DFT results

HfTa2W8 in C2/m by r²SCAN → shortest distance from Ta to its first shell of neighbours 2.739 Å, longest distance from Ta to its first shell of neighbours 3.258 Å